When HfV [Pm-3m] is calculated with MS2, the net magnetization is 1.4 μ_B/atom.
We ran PBEsol on the indium gallium antimonide In3Ga4Sb7 [P1] and found that its a is 4.443 Å, its unit cell dimension b is 7.691 Å and its c-axis lattice parameter is 13.35 Å.
We ran r2SCAN on a free-standing 2D crystal of ordered MoS0.5Se1.5 (remark: doubtful) and found that its VBM depth below vacuum is 5.9 eV.
We ran LDA on a neutral Ag-on-Mg antisite defect (Ag_Mg) in intermetallic Mg2YAg [Cmcm] (periodic cell with 32 atoms) and found that its electronic DOS in a window of about ±0.4 eV centered on the Fermi energy is 0.627 states/eV per atom.
We ran PBEsol on substitutional As on the P site (As_P) in tantalum phosphide TaP [I41md] (1 in every 18 substituted) and found that its substitution energy E_sub is 0.9 eV.
We ran r2SCAN+SOC on Ge substituting for As (site 1 of 2) in Ga4As3Bi [C2] (1 in 18) (remark: doubtful: it includes the strain energy of another functional's geometry) and found that its substitution energy E_sub is 0.7 eV.
We ran HISS on S substituting for N in YTaN2 [R-3m] (1 in 14) and found that its electronic DOS in a window of about ±0.4 eV centered on the Fermi energy is 0.230 states/eV per atom.
When Cu2CdSnTe4 [I-42m] is calculated with r2SCAN, the computed HOMO-LUMO energy gap ΔEHL is 0.173 eV.
We ran HSE06 on CuAuSn [F-43m] and found that its electronic DOS in a window of about ±0.4 eV centered on the Fermi energy is 0.294 states/eV per atom.
When substitutional Sn on the S site (Sn_S) in SO3 [P21/c] (1 in every 8 substituted) is calculated with LAK, the total spin moment ms of the cell is 2 Bohr magnetons and the maximum local spin moment is 0.781 Bohr magnetons.
We ran PBEsol on Pd3AgCu2Au2In4 [P3m1] and found that its V/N is 17 A^3/atom.
When LaFe2AsN [Cmcm] is calculated with MACE-MPA-0 (machine-learned potential), the V/N is 14 A^3/atom.
When the (100) intermetallic NiIn3 surface [P42/mnm] (film thickness 6.8 Å) is calculated with SevenNet-0 (machine-learned potential), the surface energy per unit area is 0.6 J m⁻².
We ran HSE06 on YCuSTe [P21/c] and found that its a is 6.330 Å, its unit cell dimension b is 7.410 Å, its c-axis lattice parameter is 7.393 Å, its density ρ is 5.989 g cm⁻³, its average nearest-neighbour interatomic distance is 2.491 Å and its conventional-cell β is 93.41 deg.
When a (11-20) surface slab of potassium zinc phosphide KZnP (thickness of about 8 Å, with substitution of the outermost K by Na) is calculated with HSE06, the electron affinity (EA) is 2.9 eV.
We ran PBEsol on Be3Zn4Te7 [R3m] and found that its formation energy per atom is -0.4 eV atom⁻¹.